Computed values

With DFT-PBEsol, we obtain for rhombohedral CuInAl3GaO8 (R3m) (-1.5% biaxial strain in the (0001) plane, other dimensions held) a strain energy of 6.016 meV per atom and a direction-averaged in-plane stress σip (positive for tension) of -6.545 GPa. With DFT-r2SCAN, we obtain for orthorhombic Na2ZnSiS2Se2 (Fmm2) (+2.4% biaxial strain in the (010) plane) a strain energy of 7.856 meV per atom and a direction-averaged in-plane stress σip (positive for tension) of 2.081 GPa. With PET-OMat-S (machine-learned potential), we obtain for ZnSe (+0.5% uniaxial strain along [110]) a strain energy of 0.129 meV per atom and an axial stress under uniaxial loading (tensile positive) of 0.364 GPa. Calculations on L12 Fe3Pt (Pm-3m) (+2.4% biaxial strain in the (110) plane) with DFT-HSE06 (remark: doubtful: the cells may be in different spin or electronic states, so their differences needn't come from the stated change) yield a strain energy of -58.76 meV per atom and a direction-averaged in-plane stress σip (positive for tension) of -0.829 GPa. Calculations on orthorhombic RbNbSe3 (Cmc2_1) (+1% biaxial strain in the (001) plane) with SevenNet-l3i5 (machine-learned potential) yield a strain energy of 0.420 meV per atom and a direction-averaged in-plane stress σip (positive for tension) of 0.226 GPa. Calculations on tetragonal MgZnSn2As4 (I-4) (+1% biaxial strain in the (100) plane) with DFT-PBEsol yield a strain energy of 1.146 meV per atom and a direction-averaged in-plane stress σip (positive for tension) of 0.693 GPa. Calculations on rock-salt InAs (Fm-3m) (+2% biaxial strain in the (001) plane) with GFN1-xTB (tight binding) yield a strain energy of 13.39 meV per atom and a direction-averaged in-plane stress σip (positive for tension) of 5.055 GPa. With DFT-PBEsol, we obtain for TiSi2-type RuAl2 (-2% biaxial strain in the (001) plane) a strain energy of 13.72 meV per atom and a direction-averaged in-plane stress σip (positive for tension) of -8.372 GPa. Calculations on monoclinic LaHS2 (P2_1/m) (-3% uniaxial strain along [100], other dimensions held) with DFT-PBEsol yield a strain energy of 5.803 meV per atom and an axial stress under uniaxial loading (tensile positive) of -2.966 GPa. Calculations on tetragonal Si3Ge2Sn (I-4m2) (-3.6% uniaxial strain along [001], other dimensions held) with vdW-DF3-opt2 yield a strain energy of 11.44 meV per atom and an axial stress under uniaxial loading (tensile positive) of -4.310 GPa. Calculations on monoclinic Na2LaBiS4 (P2/m) (+0.5% uniaxial strain along [100]) with DFT-PBEsol yield a strain energy of 0.086 meV per atom and an axial stress under uniaxial loading (tensile positive) of 0.228 GPa. Calculations on orthorhombic PdAgO2 (Pmmm) (+2% biaxial strain in the (001) plane) with MACE-MPA-0 (machine-learned potential) yield a strain energy of 4.959 meV per atom and a direction-averaged in-plane stress σip (positive for tension) of 2.846 GPa.